DFT results

Task: estimate the r2SCAN with semicore states result for an O atom (bonded to 1 In and 2 Ga at 1.83 to 2.22 Å) in InGaZnO4 (amorphous, low density, 4.75 g/cm³) (no defects, quench #7) (remark: such values missed their lab check; a learned potential made the glass).
Answer: C_Q (e²qQ/h) of ¹⁷O 3.82 MHz